Simulation summary

According to r2SCAN+rVV10 and r2SCAN, BaAg₂SnSe₃S (P1, No. 1) has an effective LO phonon energy ħω_LO of 17 meV.